DFT results

alpha-Al2O3, substitutional nitrogen impurity at the oxygen site (N_O), C2 geometry, q = -1; RPBE at r²SCAN's lattice; mean separation of the defect's nitrogen atom from 4 neighbouring aluminum atoms 1.852 Å